Calculated properties

the gas-phase dissociative electron attachment e⁻ + CH2NMe2 → NMe2⁻ + CH2 (parent molecule: dimethylaminomethyl radical) was studied in r2SCAN-D4//ωB97X-D3(BJ) (remark: not checked against measurements), where its thermodynamic energy threshold E<sub>thr</sub> at 0 K equals 3.42 eV.
Within DD-PBE0 on HSE06 geometries, a vacancy of C in C (Fd-3m) (charge +1, spin 1/2, about C2v symmetry, nucleus: C with 3 C at 1.48 to 1.50 Å, with the most spin, mean of 2 alike) is found to have a ¹³C isotropic hyperfine parameter a<sub>iso</sub> of 161 MHz, a b(¹³C) (where A∥ = a + 2b) of 51.6 MHz and a spin density integrated over the atom's Voronoi cell of 0.482 electrons.
Within transition-state theory on rev-vdW-DF2//r2SCAN+rVV10, the reaction Bi (adatom) + Ge (top layer) → Bi (top layer) + Ge (adatom) (an adatom's exchange into the top layer) on clean germanium-terminated silicon (001) surface, 2×1 (surface cell area 2.36 nm²) (remark: not checked against measurements) is found to have a base-10 logarithm of the barrier-crossing rate constant in s⁻¹ at 400 °C of 7.4, a base-10 logarithm of the barrier-crossing rate constant in s⁻¹ at 600 °C of 8.6, a base-10 logarithm of the barrier-crossing rate constant in s⁻¹ at 800 °C of 9.4 and a base-10 logarithm of the barrier-crossing rate constant in s⁻¹ at 1000 °C of 9.9.
Within HSE06 on r2SCAN geometries, an In atom (bonded to 6 O; 3.63 Å from the defect) at interstitial H (charge +1; as a hydroxyl; nearest metals In at 2.5 Å, In at 2.6 Å, Zn at 2.8 Å, In at 3.1 Å and Ga at 3.3 Å) in amorphous In-Ga-Zn oxide (In:Ga:Zn = 10:1:1) (remark: such values missed their lab check, which had only other elements; a learned potential made the glass) is found to have a QCC C_Q for In-115 of 216 MHz.
Within r2SCAN+rVV10//rev-vdW-DF2, the reaction Mo(C2H5)F3* → MoF3* + C2H5* on Mo(110) (remark: the same calculation in rev-vdW-DF2 missed its lab check) is found to have a forward barrier E<sub>a</sub>,fwd, referenced to the adsorbed reactant of 0.59 eV.
An O atom (bonded to 3 Ga; 3.22 Å from the defect) at an O vacancy holding one H (charge -1; as H on metal; the missing O was bonded to 3 Ga; nearest metals Ga at 1.1 Å, Ga at 1.6 Å, Ga at 2.5 Å, Ga at 3.1 Å and Ga at 3.4 Å) in amorphous Ga2O3 was studied in r2SCAN (remark: not checked against measurements; a learned potential made the glass; metals trap two of the electrons, and in HSE06 such forms are almost never as stable as charge +1; without the cell's charged background, about 0.2 eV higher per unit of positive charge; with the core hole its sign may differ), where its initial-state O 1s binding energy relative to the average for oxygen in the defect-free film equals 0.07 eV and its initial-state contribution to the O 1s binding energy shift, referenced to the same atom with no defect present equals -0.19 eV.
A surface O atom (bonded to 3 Ti; 2.5 Å below the surface's top heavy atom; one of 6 alike) of bare (110) surface of rutile TiO<sub>2</sub> was studied in r2SCAN on r2SCAN+rVV10 geometries, where its net Bader charge of the oxygen atom in the ground state equals -1.18 e and its Bader charge of O with the core hole (hole charge included) equals -0.77 e.
scission of Si2Cl6* into SiCl2SiCl3* and Cl* on the (011) face of IrSi terminated by Si (axes b < a < c) was studied in harmonic transition-state theory on optB88-vdW//rev-vdW-DF2 (remark: the same calculation in rev-vdW-DF2 missed its lab check on barriers), where its log10(k<sub>f</sub>/s⁻¹) at 200 °C equals 4.8, its log10(k<sub>f</sub>/s⁻¹) at 300 °C equals 6.1, its log10(k<sub>f</sub>/s⁻¹) at 400 °C equals 7.0, its log10 of the reverse reaction rate per site in s⁻¹ at unit coverages and 300 °C equals -7.9 and its base-10 logarithm of the reactive sticking coefficient at 300 °C equals -4.9.